DFT results

formula	symmetry	system	functional	remark	result
MoCsTeO₆	P312	-	hybrid DFT (HSE06)	doubtful: it includes the strain energy of another functional's geometry	ΔEf -1.50 eV/atom
Fe₂NiSe₄(001) surface	C2/m	10.4 Å film	DFT (r2SCAN)	doubtful	mean nearest-neighbour distance 2.370 Å; slab thickness between the outermost nuclei 10.67 Å; closest atom–atom distance 2.250 Å